Calculated properties

HSE06 hybrid DFT gives the complex formed by the hydrogen interstitial and the hydrogen interstitial in monoclinic ZrO2 [P21/c] (charge -1, spin 1/2, about C1 symmetry, nucleus: Zr with 7 O at 2.08 to 2.26 Å, 3.24 Å from the atom with the most spin) (remark: hardly checked against measurements for such a metal; this charge is never the stable one; the orbital term is left out, and may be large; the isotropic part lacks core polarization) an axial hyperfine parameter b of ⁹¹Zr (defined by A∥ = a + 2b) of -5.18 MHz.
HSE06 hybrid DFT gives a vacancy of Hf in HfZrO4 [Pc] (polar orthorhombic phase, Hf and Zr in alternate (001) planes, charge -1, spin 1/2, about C1 symmetry, nucleus: Zr with 7 O at 2.02 to 2.42 Å, 2.42 Å from the atom with the most spin) (remark: the state is in doubt; the isotropic part lacks core polarization) an axial hyperfine parameter b of ⁹¹Zr (defined by A∥ = a + 2b) of -1.61 MHz.